Simulation summary

BeGaHfN$_{3}$ (No. 9) | QSGW with the vertex | band gap by QSGW with the vertex 4.60 eV | least direct gap by QSGW with the vertex 4.93 eV
MgP4 (P41212) | QSGW with the vertex | band gap by QSGW with the vertex 2.34 eV | least direct gap by QSGW with the vertex 2.37 eV